{"compound": "O8 Se2 Tl1 Y1", "space_group": "C2/m, monoclinic", "method": "r2SCAN", "number of electrons in occupied 6s states per Tl atom": 2.0, "band center ε_6s − E_VBM of occupied Tl states [eV]": -1.70, "number of electrons in occupied 6p states per Tl atom": 0.4, "band center ε_6p − E_VBM of occupied Tl states [eV]": -2.42, "number of electrons in occupied 4d states per Y atom": 1.1, "band center ε_4d − E_VBM of occupied Y states [eV]": -3.35}